First-principles data

RPBE ΔSCF on r²SCAN+rVV10 geometries gives a surface W atom (bonded to H and 10 W; level with the adsorbate-free surface's top heavy atom; one of 2 alike) beside the adsorbed product of the step N2H4 → NHNH2* + H* (N2H4 dissociates at a bond to H) on clean W(110) surface (adsorption density 0.88 nm⁻²) (remark: its lab check passed, but had no case like this; the product may have lower forms) a binding energy of the W 4f7/2 photoemission line (zero at the Fermi level, calibrated using one measured line) of 31.17 eV and a tungsten 4f7/2 core-electron binding energy shift (ΔCEBE) from the same level in the substrate of -0.22 eV.